{"formula": "Ta4Pt4In3Ga", "sg": "P-43m", "case": "(211) surface", "xc": "r2SCAN+rVV10", "remark": "may be polar", "surface energy σ [J/m^2]": 2.39}
{"formula": "Ba3HfSnSe4S3", "sg": "P63", "case": "(21-31) surface", "xc": "r2SCAN+rVV10", "remark": "perhaps lowered by a distortion", "surface energy σ [J/m^2]": 0.61}
{"formula": "tetragonal Cu3AsS4 (111) surface", "xc": "r²SCAN", "surface energy σ [J/m^2]": 0.38}
{"formula": "Th5Ag2Sb", "sg": "I4/mcm", "case": "(110) surface", "xc": "r2SCAN+rVV10", "surface energy σ [J/m^2]": 1.35}
{"formula": "Cs2 O7 Sc4 (10-10) surface", "sg": "P-31m, no. 162", "xc": "r2SCAN+rVV10", "surface energy σ [J/m^2]": 0.81}
{"formula": "orthorhombic bismuth metasilicate (310) surface", "sg": "Cmc21, no. 36", "xc": "r²SCAN", "surface energy σ [J/m^2]": 0.68}
{"formula": "Ag7 As9 Bi8 (001) surface", "sg": "Pm, no. 6", "xc": "r2SCAN+rVV10", "surface energy σ [J/m^2]": 0.50}
{"formula": "Ag2MoO4", "sg": "Fd-3m", "case": "(311) surface", "xc": "r²SCAN", "surface energy σ [J/m^2]": 0.50}
{"formula": "Ag2 Ge1 Hg1 S3 Te1 (001) surface", "sg": "Cm, no. 8", "xc": "r2SCAN+rVV10", "remark": "may be polar", "surface energy σ [J/m^2]": 0.88}
{"formula": "Nb2 S4 V1 (100) surface", "sg": "P21/m, no. 11", "xc": "r²SCAN", "surface energy σ [J/m^2]": 0.76}
{"formula": "LaTiN2", "sg": "P4/nmm", "case": "(102) surface", "xc": "GGA-PBEsol", "surface energy σ [J/m^2]": 1.33}
{"formula": "Ge7 In16 Pd1 S32 (111) surface", "sg": "C2/m, no. 12", "xc": "r²SCAN", "remark": "perhaps lowered by a distortion", "surface energy σ [J/m^2]": 0.25}